DFT results

- FeCo₄ [R3̄m]: DFT (r2SCAN) plasma frequency 7.32 eV, rms Fermi velocity 5.67 ×10⁵ m/s, resistivity times mean free path 7.39 ×10⁻¹⁶ Ω m², lowest plasma frequency 7.25 eV, highest plasma frequency 7.44 eV, resistivity times mean free path along best axis 6.93 ×10⁻¹⁶ Ω m²
- LaY₃Au₄ [R3̄m]: DFT (r2SCAN) plasma frequency 4.04 eV, rms Fermi velocity 5.33 ×10⁵ m/s, resistivity times mean free path 16.9 ×10⁻¹⁶ Ω m², lowest plasma frequency 4.00 eV, highest plasma frequency 4.13 eV, resistivity times mean free path along best axis 16.3 ×10⁻¹⁶ Ω m²